Computed values

When LaNiCu₁₁ (P1̄, #2) is calculated with DFT (LDA), the DOS near EF (about ±0.4 eV) is 0.371 states/eV per atom.
We ran rVV10 on neutral v_Se (site 1 of 5) in HfPt₄Se₁₀ (P3̄m1, #164) (45 atoms per supercell) and found that its DOS near EF (about ±0.4 eV) is 0.296 states/eV per atom.
When Ni2CuAl2 (R3m) is calculated with DFT-r2SCAN, the theoretical Eg is 0.00 eV.
We ran DFT-r2SCAN on Cu substituting for Pd (site 1 of 4) in MnPd9Ag2 (P4/mmm) (1 in 18) and found that its DOS near EF (about ±0.4 eV) is 0.751 states/eV per atom, its spin polarization P close to the Fermi level is -11.80 %, its net spin magnetization integrated over the cell is 11.57 Bohr magnetons and its maximum spin magnetic moment on a single atom is 4.216 Bohr magnetons.
When Na_Cd in cadmium diarsenide (I4₁22, #98) (1 out of 8) is calculated with DFT-r2SCAN, the a-axis length is 8.090 Å, the lattice parameter c is 4.741 Å, the average bond length at the dopant site (4 nearest neighbors) is 2.856 Å and the ΔV_atom/V_atom is 1.685 %.
When Zn3Sn2O7 (Cmc21) is calculated with optB88-vdW, the theoretical width of the largest electronic gap close to EF is 1.339 eV and the theoretical highest occupied to lowest unoccupied eigenvalue gap is 1.339 eV.
When neutral v_La (next to 12 Al, 1 La and 3 Sr) in SrLa₃Al₈ (Cm, #8) (relative to the pure elements, supercell of 36 atoms) is calculated with PET-MAD-S 1.6 (machine-learned potential), the E_form is 2.26 eV.
We ran r2SCAN+SOC on Mg₄Pd₅Au (P4/mmm, #123) and found that its DOS near EF (about ±0.2 eV) is 0.276 states/eV per atom.
We ran DFT-r2SCAN on Mo2WAl3O12 (C2/m) and found that its mean atomic volume is 10.0 Å3/atom.
We ran DFT-r2SCAN on La2NiTiO6 (R-3) (remark: not the ground state) and found that its net magnetization is 0.20 μ_B/atom.
When neutral v_Zn (6-fold site) in MgZn₃Sn₂O₈ (C2/m, #12) (relative to the pure elements, supercell of 28 atoms) is calculated with DFT-PBEsol, the E_form is 5.64 eV.
When neutral Bᵢ in Ti₆Ga₂N (P4/mmm, #123) (36 atoms per supercell) is calculated with DFT-PBEsol, the DOS near EF (about ±0.4 eV) is 0.968 states/eV per atom.
When TaNbP₄ (P1, #1) is calculated with DFT-PBEsol, the G_Hill is 115.0 GPa, the Hill Young's modulus EH is 282.0 GPa, the Poisson's ratio (Hill) is 0.226, the longitudinal acoustic velocity (polycrystalline average) is 6.782 km/s, the isotropic aggregate VS is 4.036 km/s and the Debye temperature (elastic) is 532.6 K.
We ran DFT-r2SCAN on neutral v_Ru (14-fold site) in Hf₅Ru₆Sn (Immm, #71) (relative to the pure elements, supercell of 24 atoms) and found that its E_form is 2.17 eV.
We ran HSE12 on the (100) surface of TbNi2B2C (I4/mmm) (7.0 Å film) and found that its workfunction is 3.91 eV.
When the (001) surface of Al5S8 (F-43m) (4.9 Å film) is calculated with r2SCAN+D3(BJ)-ATM, the workfunction is 6.39 eV.
We ran DFT-HSE06 on the MgCd₃S₂Se₂ (112̄0) surface (R3m, #160) (d_slab = 4.2 Å) and found that its ⟨dNN⟩ is 2.473 Å, its film thickness measured between the outermost atomic centers is 2.742 Å and its minimum distance between any two atoms is 2.361 Å.
We ran r2SCAN+rVV10 on Rb₂AgCrCl₆ (P1, #1) and found that its net spin magnetization integrated over the cell is 9 Bohr magnetons and its maximum spin magnetic moment on a single atom is 2.840 Bohr magnetons.
We ran r2SCAN+rVV10 on the NiCu₃ (100) surface (I4/mmm, #139) (d_slab = 5.3 Å) and found that its DOS near EF (about ±0.2 eV) is 0.619 states/eV per atom.
When an ultrathin sheet of At₂Br (C2, #5) (thickness of 4 layers) is calculated with r2SCAN+D3(BJ), the EA is 5.10 eV.
We ran PBEsol+DMFT on SrRu2O6 (P-31m) and found that its largest screened d-shell local moment in the paramagnetic phase is 0.812 Bohr magnetons and its maximum equal-time d-shell moment is 1.862 Bohr magnetons.
When Si_P (site 2 of 2) in B₇N₅P₂ (R3m, #160) (25% Si doping) is calculated with PBEsol+D3(BJ) (remark: doubtful: the result may owe much to the strain of another method's geometry), the DOS near EF (about ±0.4 eV) is 0.078 states/eV per atom.
We ran DFT-r2SCAN on the Cu₈Se (100) surface (I4/mmm, #139) (d_slab = 3.9 Å) and found that its surface energy γ is 1.66 J/m2.
When Pt_Ni in nickel(II) orthosilicate (Fd3̄m, #227) (1 out of 8) is calculated with PBEsol+U, the net spin magnetization integrated over the cell is 14 Bohr magnetons and the maximum spin magnetic moment on a single atom is 1.807 Bohr magnetons.